Calculated properties

Q: What does PW91 give for CoFe2 (Cmmm)?
A: The magnetization M is 2.26 μB per atom.

Q: What does PBE+U give for Cs2Ni2O3 (P21/c)?
A: The magnetization M is 0.00 μB per atom.

Q: What does LDA (VWN) give for the Mo-Rh-Co compound MoRhCo2 (P3m1, #156)?
A: The magnetization M is 0.60 μB per atom.

Task: estimate the r2SCAN result for MnFe2Pd4Ni5 (Pmm2) (+1% biaxial strain in the (001) plane).
Answer: magnetization M 1.28 μB per atom

Q: What does rev-vdW-DF2 give for MoReTe4 (P-3m1)?
A: The magnetization M is 0.07 μB per atom.

Q: What does LDA give for β-MnO2 (biaxially strained by -1% in the (001) plane)?
A: The magnetization M is 0.00 μB per atom.

Q: What does r2SCAN give for LaErPAs (R3m, #160) (uniaxial [0001] strain of +1.5%)?
A: The magnetization M is 0.73 μB per atom.

Q: What does LAK give for MnGeN2 (P3m1) (remark: not the ground state)?
A: The magnetization M is 1.14 μB per atom.

Task: estimate the WC result for TiCu3O4 (titanium copper oxide) (P2/m, #10) (under 1.5 GPa pressure).
Answer: magnetization M 0.12 μB per atom

Q: What does PBE give for the Fe-Co-Pd compound Fe4Co5Pd (Cmmm, #65)?
A: The magnetization M is 1.94 μB per atom.

Task: estimate the PBEsol result for the Mn-Fe-Ni compound MnFe2Ni3 (Pmmm, #47) (biaxially strained by -1.5% in the (100) plane).
Answer: magnetization M 1.30 μB per atom

Task: estimate the vdW-DF2 result for VPtSe2Te2 (P2/m, #10) (lattice fixed to that of TaPtSe2Te2).
Answer: magnetization M 0.25 μB per atom

Task: estimate the LDA result for FeNiSSe (Pmm2, #25).
Answer: magnetization M 0.00 μB per atom

Q: What does rev-vdW-DF2 give for WV3Se6Te2 (P3m1, #156) (lattice fixed to that of WMo3Se6Te2)?
A: The magnetization M is 0.22 μB per atom.

Task: estimate the PBE result for CoFe (Cmmm).
Answer: magnetization M 2.20 μB per atom
As measured, CoFe (CuZn type, Pm-3m) has a saturation moment per atom of 2.35 μB (0 K, ordered state).

Q: What does r2SCAN give for MoVS4 (molybdenum vanadium sulfide) (P-6m2, #187) (biaxially strained by +1% in the (0001) plane)?
A: The magnetization M is 0.16 μB per atom.

Task: estimate the PW91 result for PbVO3 (P4mm) (+2.25% biaxial strain in the (001) plane).
Answer: magnetization M 0.00 μB per atom

Q: What does r²SCAN+rVV10 give for WTiV2O8 (tungsten titanium vanadium oxide) (C2/m, #12)?
A: The magnetization M is 0.33 μB per atom.

Q: What does LDA give for NiAs-type CrTe (alternating spin-up and spin-down (10-10) planes)?
A: The magnetization M is 0.00 μB per atom.
In experiments on CrTe (P63/mmc), the saturation moment per atom is 1.2 μB (extrapolated to 0 K).

Task: estimate the rev-vdW-DF2 result for CuFeSeTe (Pmm2, #25) (biaxially strained by +0.8% in the (001) plane).
Answer: magnetization M 0.00 μB per atom

Task: estimate the RPBE result for ZrVN2 (zirconium vanadium nitride) (P-3m1, #164).
Answer: magnetization M 0.34 μB per atom

Task: estimate the r2SCAN result for YFeF6 (yttrium iron fluoride) (P42/m, #84).
Answer: magnetization M 0.62 μB per atom

Task: estimate the PBE result for the Mn-Fe-Pd-Pt compound MnFe3Pd2Pt2 (P4mm, #99) (uniaxial [001] strain of -2.4%).
Answer: magnetization M 1.77 μB per atom

Q: What does WC give for Cu3Au-type Pd3Mn?
A: The magnetization M is 1.12 μB per atom.

Task: estimate the LDA result for fcc Ni.
Answer: magnetization M 0.62 μB per atom
Experimentally, it has a saturation moment per atom of 0.61 μB (fcc, 298 K).

Task: estimate the PBEsol result for Ru3HgC (ruthenium mercury carbide) (Pm-3m, #221) (uniaxial [110] strain of -3%) (remark: doubtful).
Answer: magnetization M 0.00 μB per atom

Task: estimate the RPBE result for B2 MnZn (Pm-3m, #221) (biaxially strained by -1.6% in the (001) plane).
Answer: magnetization M 0.00 μB per atom

Task: estimate the PBE result for Li2FeO2 (lithium iron oxide) (P-3m1, #164) (lattice fixed to that of Li2MnO2).
Answer: magnetization M 0.80 μB per atom

Q: What does PW91 give for the Ni-Fe compound NiFe (Pm-3m, #221) (lattice fixed to that of NiZn)?
A: The magnetization M is 1.75 μB per atom.
As measured, unstrained Fe0.5Ni0.5 (alloy, Fm-3m) has a saturation moment per atom of 1.56 μB (single crystal, 300 K, disordered, volume magnetization).

Task: estimate the LAK result for Hf3VCN3 (Amm2, #38) (shear strain of +1.5% between the [010] and [001] directions).
Answer: magnetization M 0.25 μB per atom

Q: What does PBE give for MgCu2O3 (magnesium copper oxide) (Cmc21, #36)?
A: The magnetization M is 0.28 μB per atom.

Q: What does MS2 give for monoclinic Cr3Se4 (uniaxial [010] strain of -1%)?
A: The magnetization M is 1.42 μB per atom.